{"compound": "A15 Ta₃Au", "system": "vanadium incorporated on the Au sublattice, 25% V-doped", "method": "LDA", "DOS within ~0.4 eV of E_F [states/eV per atom]": 0.817}
{"compound": "cubic Sc₃Ga", "space_group": "Pm3̄m", "system": "neutral V_Ga center, 32-atom simulation cell", "method": "PBEsol", "DOS within ~0.4 eV of E_F [states/eV per atom]": 1.452}
{"compound": "orthorhombic Si₈C₇Ge", "space_group": "Pmm2", "method": "r2SCAN+D3(BJ)", "DOS within ~0.4 eV of E_F [states/eV per atom]": 0.062}
{"compound": "trigonal ordered PtSe₁.₂Te₀.₈", "space_group": "P3̄m1", "system": "As_Te center (site 2 of 2), 1 out of 12", "method": "r2SCAN+D3(BJ)", "DOS within ~0.4 eV of E_F [states/eV per atom]": 0.312}
{"compound": "orthorhombic CuFeCoGe₂", "space_group": "Pmma", "system": "Li_Cu center, 12.5% Li-doped", "method": "PBEsol", "DOS within ~0.4 eV of E_F [states/eV per atom]": 0.654}
{"compound": "In2GaV3C3Ge3", "system": "sheet", "method": "LDA", "DOS within ~0.4 eV of E_F [states/eV per atom]": 0.495}
{"compound": "monoclinic Zr₂PdNiGe₄", "space_group": "Pm", "method": "r2SCAN", "DOS within ~0.4 eV of E_F [states/eV per atom]": 0.365}
{"compound": "FeCo2NiB4", "space_group": "Pm", "method": "AM05", "DOS within ~0.4 eV of E_F [states/eV per atom]": 0.400}
{"compound": "hexagonal Zr₅In", "space_group": "P6̄2m", "system": "Hf_Zr center (next to 2 In and 10 Zr), 1 out of 30", "method": "HSE06", "DOS within ~0.4 eV of E_F [states/eV per atom]": 0.630}
{"compound": "Mg2Rh5B2Ge", "space_group": "P4/mbm", "system": "Zn substituting for Mg, 25% Zn", "method": "r2SCAN+SOC", "DOS within ~0.4 eV of E_F [states/eV per atom]": 0.213}
{"compound": "tetragonal Mg₂ZrPt₃", "space_group": "P4/mmm", "method": "PBEsol", "DOS within ~0.4 eV of E_F [states/eV per atom]": 0.472}
{"compound": "cubic LaY₃Po₄", "space_group": "Pm3̄m", "system": "Se_Po center (next to 2 La and 4 Y), 1 out of 16", "method": "PBEsol", "DOS within ~0.4 eV of E_F [states/eV per atom]": 0.673}
{"compound": "Ga3AlN2As2", "space_group": "P3m1", "system": "Se substituting for As (next to 1 Al and 3 Ga), 1 in 8", "method": "PBEsol", "DOS within ~0.4 eV of E_F [states/eV per atom]": 0.127}
{"compound": "tetragonal Sc₃Ru₂Ir", "space_group": "P4/mmm", "system": "neutral V_Ru center, 24-atom simulation cell", "method": "optB88-vdW", "DOS within ~0.4 eV of E_F [states/eV per atom]": 0.570}
{"compound": "MnGaGe", "space_group": "P4/nmm", "system": "Pb substituting for Ge, 25% Pb", "method": "PBEsol", "DOS within ~0.4 eV of E_F [states/eV per atom]": 0.629, "spin polarization ratio near the Fermi energy [%]": -20.15, "net magnetic moment of the simulation cell (spin only) [Bohr magnetons]": 7.872, "largest on-site spin moment [Bohr magnetons]": 2.051}
{"compound": "hexagonal HfZr₆In", "space_group": "P6̄m2", "system": "neutral V_Zr center (site 2 of 2), 24-atom simulation cell", "method": "PBEsol", "DOS within ~0.4 eV of E_F [states/eV per atom]": 1.113}
{"compound": "cubic Sr₂Ca₆RhAg", "space_group": "Fm3̄m", "system": "La_Sr center, 1 out of 8", "method": "BLYP", "DOS within ~0.4 eV of E_F [states/eV per atom]": 0.784}
{"compound": "tetragonal Au₈Cu", "space_group": "I4/mmm", "system": "neutral Cu_Au center (next to 10 Au and 2 Cu), 27-atom simulation cell", "method": "WC", "DOS within ~0.4 eV of E_F [states/eV per atom]": 0.282}
{"compound": "Mo3Al2C", "space_group": "P4132", "system": "P substituting for C, 1 in 4", "method": "r2SCAN+D3(BJ)", "DOS within ~0.4 eV of E_F [states/eV per atom]": 0.624}
{"compound": "monoclinic AgRhF₅", "space_group": "C2/c", "method": "r2SCAN", "DOS within ~0.4 eV of E_F [states/eV per atom]": 0.453, "spin polarization ratio near the Fermi energy [%]": -67.43, "largest on-site spin moment [Bohr magnetons]": 0.421}
{"compound": "orthorhombic ordered Hf₀.₅Ti₀.₅W₇", "space_group": "Cmmm", "system": "neutral V_W center (site 6 of 6), 32-atom simulation cell", "method": "HSE06", "DOS within ~0.4 eV of E_F [states/eV per atom]": 0.447}
{"compound": "rock-salt InTe", "system": "Al_In center, 1 out of 16", "method": "HSE12s", "DOS within ~0.4 eV of E_F [states/eV per atom]": 0.395}
{"compound": "WPO5", "space_group": "C2/c", "method": "OFR2", "DOS within ~0.4 eV of E_F [states/eV per atom]": 0.408}
{"compound": "Hf2Ge", "space_group": "I4/mcm", "system": "Cr substituting for Hf, 1 in 16", "method": "r2SCAN+rVV10", "DOS within ~0.4 eV of E_F [states/eV per atom]": 0.432, "spin polarization ratio near the Fermi energy [%]": 13.32, "net magnetic moment of the simulation cell (spin only) [Bohr magnetons]": 1.44, "largest on-site spin moment [Bohr magnetons]": 3.190}
{"compound": "SnGe2Si5", "space_group": "P3m1", "method": "LDA", "DOS within ~0.4 eV of E_F [states/eV per atom]": 0.129}
{"compound": "trigonal Fe₂Te", "space_group": "P3̄m1", "system": "In_Fe center (10-fold site), 1 out of 16", "method": "r2SCAN+D3(BJ)", "DOS within ~0.4 eV of E_F [states/eV per atom]": 0.534, "spin polarization ratio near the Fermi energy [%]": -32.12, "net magnetic moment of the simulation cell (spin only) [Bohr magnetons]": 43.62, "largest on-site spin moment [Bohr magnetons]": 3.023}
{"compound": "cubic Laves phase ScCo₂", "system": "neutral V_Sc center, 24-atom simulation cell", "method": "PBEsol", "DOS within ~0.4 eV of E_F [states/eV per atom]": 1.283, "spin polarization ratio near the Fermi energy [%]": -38.02, "net magnetic moment of the simulation cell (spin only) [Bohr magnetons]": 11.75, "largest on-site spin moment [Bohr magnetons]": 1.033}
{"compound": "monoclinic FeNi₃P₂", "space_group": "C2/c", "system": "neutral P_Ni center (12-fold site), 24-atom simulation cell", "method": "HSE06", "DOS within ~0.4 eV of E_F [states/eV per atom]": 0.318}
{"compound": "triclinic Hf₂Zr₃Se₇Te₃", "space_group": "P1", "system": "As_Se center (site 4 of 7), 1 out of 14", "method": "GAM", "DOS within ~0.4 eV of E_F [states/eV per atom]": 0.193}
{"compound": "monoclinic Ca₂AlF₈", "space_group": "C2/m", "method": "PBEsol", "DOS within ~0.4 eV of E_F [states/eV per atom]": 1.067, "Voigt–Reuss–Hill shear modulus [GPa]": 26.93, "VRH Young's modulus [GPa]": 71.88, "Poisson's ratio (Voigt–Reuss–Hill average)": 0.335, "polycrystalline longitudinal sound velocity [km/s]": 5.909, "aggregate shear-wave velocity V_S [km/s]": 2.945}
{"compound": "trigonal Ti₂AgAl₃", "space_group": "P3m1", "system": "neutral Ti_Ag center, 24-atom simulation cell", "method": "BEEF-vdW", "DOS within ~0.4 eV of E_F [states/eV per atom]": 0.817}
{"compound": "tetragonal Co₄CuAl₅", "space_group": "P4/mmm", "system": "Sn_Al center (site 1 of 3), 10% Sn-doped", "method": "HSE06", "DOS within ~0.4 eV of E_F [states/eV per atom]": 0.261}